DFT results

Crystal, Symmetry, Case, Functional, Remark, Result
(101) surface of α-cristobalite SiO2 with a single-silanol density of 4.9 nm⁻², -, "Zr atom (in C7H13N2Zr; bonded to 2 N and 5 C, and to O of the surface) of the adsorbed product of the step O-Zr(C5H5)(NMe2)2* + NH3 → O-Zr(C5H5)(NH2)(NMe2)* + HNMe2 (earlier: ZrCp(NMe2)3 binds at O-H and loses NMe2 as HNMe2), adsorbate coverage of 0.61 per nm²", HSE06 ΔSCF on r²SCAN+rVV10 geometries, not checked against measurements; the product may have lower forms; less sure for a transition metal in a compound, core-level Zr 3d5/2 binding-energy shift (relative to Zr bonded to 3 N and 5 C in gaseous ZrCp(NMe2)3) 1.04 eV
free-standing (100) slab of tetragonal (P42/nmc) HfO2 with 8 cation layers, -, "hkl for a 3.6 × 3.6 × 5.2 Å cell, ε_biax = -1.5%, bare", r²SCAN+rVV10, not checked against measurements, "normal stress along the film's 5.08 Å in-plane cell edge for bulk material under identical strain (compression negative) -5.96 GPa; in-plane stress perpendicular to the 5.08 Å cell edge in the bulk crystal at the same strain (tensile positive) -4.64 GPa; σ12 magnitude for bulk material strained to match the film (axis 1 along the 5.08 Å cell edge, axis 2 in-plane) 0.05 GPa"
wurtzite AlN, P63mc, "Mg on Al's site, charge 0, spin 1/2, about C3v symmetry, nucleus: Al with 4 N at 1.89 to 1.90 Å, 4.24 Å from the atom with the most spin, mean of 6 alike", PBEsol on HSE06 geometries, -, ²⁷Al CQ 1.47 MHz; spin-up minus spin-down electron count in the atom's Voronoi cell 0.001 electrons
amorphous Si3N4 with 4.3 NH2 and 4.3 NH per nm², -, "reaction [C4H10N]H* + RuO4 → [C4H10N]ORuO2(OH)* at a full inhibitor layer of butylamine (bound by BuNH2 → C4H11N*; 1.7 per nm²), 1.16 nm² cell, gas at 10 Pa", transition-state theory on r²SCAN+rVV10, "not checked against measurements; its edge-sharing tetrahedra may be unusually reactive; one patch of a glass that a learned potential made; the adsorbed precursor is ionized, so this holds only at about one per cell; the slab has a lower form; with estimated vibrations", "log10 of the net turnover frequency in s⁻¹ at 150 °C, neglecting competing reactions 1.5; log10 of the net turnover frequency in s⁻¹ at 250 °C, neglecting competing reactions 3.0; log10 of the net turnover frequency in s⁻¹ at 350 °C, neglecting competing reactions 2.8"
"ZrO2 (polar orthorhombic, No. 29) doped with Al and Ta on 12.5% and 12.5% of the cation sites respectively", -, "stress-free, Zr24Al4Ta4O64 SQS supercell, one configuration", r²SCAN+rVV10, -, average transverse effective charge Z*T of Al 3.40 e; average transverse effective charge Z*T of Zr 5.34 e; average transverse effective charge Z*T of Ta 6.19 e; average transverse effective charge Z*T of O -2.60 e
decomposition of surface-bound BBB to surface-bound B2 and boron adatom on Ir(211), -, -, r²SCAN+rVV10//rev-vdW-DF2, not checked against measurements, "energy change of the surface reaction, each species adsorbed on its own -1.05 eV"
second transition state in the aqueous cleavage of the Si-O bond of Si(OH)2-O in the ring Si(OH)2O(SiH2O) (a cluster model of strained SiO2) by water, -, "3 further explicit waters, in pure water, associative path; at this point: H transfer", ωB97M-V/SMD//B3LYP-D4, -, Wiberg bond order between the central Si and the leaving O 0.51; IAO charge on the central Si atom 1.86 e; IAO charge q(O) of the leaving atom -1.08 e
gaseous GeMe2F2, -, name: difluorodimethylgermane, binary-encounter-Bethe (BEB) theory on Hartree-Fock orbitals with an ωB97M-V threshold, not checked against measurements, "electron-impact ionization rate constant (Maxwellian EEDF, Te = 2 eV) 7e-17 m³/s; electron-impact ionization rate constant (Maxwellian EEDF, Te = 3 eV) 8.2e-16 m³/s; electron-impact ionization rate constant (Maxwellian EEDF, Te = 5 eV) 7.4e-15 m³/s; electron-impact ionization rate constant (Maxwellian EEDF, Te = 10 eV) 5.1e-14 m³/s"
reaction Al(C2H5)3* → Al(C2H5)2* + C2H5* on Al/Ni-terminated NiAl(110) precovered with 3.2 C2H5 per nm², -, slab area 0.94 × 10⁻¹⁴ cm² per cell, rev-vdW-DF2, the saddle has no imaginary mode on a rigid slab, Al-C bond length in the transition state (breaking bond) 2.95 Å; net QTAIM charge on the adsorbate in the transition state 0.13 e; ΔZPE‡ (forward) -0.01 eV
amorphous phase of InGaZnO4 (3 K/ps quench), -, "O atom (bonded to 3 In; 2.91 Å from the defect) at interstitial H (charge -1; as H on metal; nearest metals In at 1.8 Å, Ga at 1.9 Å, Ga at 2.5 Å, Ga at 2.8 Å and In at 3.8 Å)", HSE06 on r²SCAN geometries, "such values missed their lab check; a learned potential made the glass; usually not the lowest form at this charge; includes a lasting rearrangement of the glass; the sign means little, as η is near 1", ¹⁷O C_Q 4.48 MHz
"(0001) surface of fluorinated α-Al2O3, 15.3 F atoms/nm²", -, "reaction Al* + 3 F* + PEt3(g) → Al vacancy + AlF3(PEt3)(g) at a top Al atom (originally bonded to 3 O and 3 F), periodic surface cell, 1.37 nm² in area", rev-vdW-DF2//r²SCAN+rVV10, not checked against measurements, overall reaction energy per removed atom 2.40 eV
amorphous In-Zn mixed oxide with a molar In-to-Zn ratio of 1:3, -, "Zn atom (bonded to 4 O; 3.97 Å from the defect) at interstitial H (charge -1; as H on metal; nearest metals Zn at 1.6 Å, Zn at 1.8 Å, Zn at 1.8 Å, Zn at 2.5 Å and Zn at 3.3 Å)", LAK on r²SCAN geometries, such values missed their lab check; a learned potential made the glass; usually not the lowest form at this charge, nuclear quadrupole coupling constant C_Q of ⁶⁷Zn 20.2 MHz